DFT results

Task: estimate the r2SCAN meta-GGA result for MgCo<sub>3</sub>P<sub>2</sub> in C2/m.
Answer: energy of formation -0.49 eV/atom

Task: estimate the r²SCAN+rVV10 result for Rb4Sm3NpS8 in R-3m.
Answer: energy of formation -2.10 eV/atom

Task: estimate the r²SCAN+rVV10 result for Na3CuSnSe4 in P2_1/c.
Answer: energy of formation -0.87 eV/atom

Task: estimate the r2SCAN meta-GGA result for Sc<sub>6</sub>As<sub>5</sub>P in C2/m.
Answer: energy of formation -1.61 eV/atom

Q: What does r²SCAN+rVV10 give for Fr2USe3 in Cmcm?
A: The energy of formation is -1.48 eV/atom.

Q: What does r2SCAN meta-GGA give for CaRuIn5 in P4/mmm?
A: The energy of formation is -0.31 eV/atom.

Q: What does r2SCAN meta-GGA give for TiNiRhIn in F-43m?
A: The energy of formation is -0.53 eV/atom.

Task: estimate the r2SCAN meta-GGA result for SrLa<sub>2</sub>Pt<sub>9</sub> in R-3m.
Answer: energy of formation -0.93 eV/atom